[PET-OMat-S (machine-learned potential)] ZrTiSiGe (space group Pm), 1 + 1 superlattice: bulk modulus = 133 GPa
[WC] Ag1 Cu2 In1 (space group P4/mmm, tetragonal): bulk modulus = 123 GPa
[PET-MAD-S 1.6+D3(BJ) (machine-learned potential)] ordered InP₀.₅Sb₀.₅ (space group P-4m2, tetragonal): bulk modulus = 54 GPa
[PET-OMat-S (machine-learned potential)] HfZrTi2Si4 (space group P-1), 2 + 2 superlattice: bulk modulus = 145 GPa
[PET-OMAD-S+D3(BJ) (machine-learned potential)] In4AlGaN6 (space group Pm), 1 + 1 superlattice: bulk modulus = 152 GPa
[PET-OMat-S (machine-learned potential)] Co1 Mn1 Ni2 Pd2 Pt2 (space group Pmmm, orthorhombic), 1 + 1 superlattice: bulk modulus = 165 GPa
[MS2] ordered AlSb₀.₅As₀.₅ (space group P-4m2, tetragonal), 1 + 1 superlattice: bulk modulus = 66 GPa
[PET-OMat-S (machine-learned potential)] Al1 Hf3 Sn1 Zr3 (space group R-3, rhombohedral), 2 + 2 superlattice: bulk modulus = 98 GPa